DFT results

Within r2SCAN-D4//ωB97X-D3(BJ), the gas-phase dissociative electron attachment e⁻ + IrCp(CO)(PMe3) → IrCp(PMe3)⁻ + CO (remark: not checked against measurements) is found to have a thermochemical threshold Eth(0 K) of 2.64 eV.

the gas-phase ion-pair formation e⁻ + Se(NEtMe)(OH) → Se(OH)⁻ + NEtMe⁺ (rearranged) + e⁻ was studied in CCSD(T)//ωB97X-D3(BJ) (remark: not checked against measurements), where its thermochemical threshold Eth(0 K) equals 5.76 eV.

Within r2SCAN-D4//ωB97X-D3(BJ), the gas-phase ion-pair formation e⁻ + NHMe → CH2=NH⁺ + H⁻ + e⁻ (parent molecule: methylaminyl radical) (remark: not checked against measurements) is found to have a thermochemical threshold Eth(0 K) of 10.46 eV.

the gas-phase ion-pair formation e⁻ + TiCp(OMe)2 → TiCp(OMe)⁺ + OCH3⁻ + e⁻ was studied in PBE0-D3(BJ)//ωB97X-D3(BJ) (remark: not checked against measurements), where its thermochemical threshold Eth(0 K) equals 8.80 eV.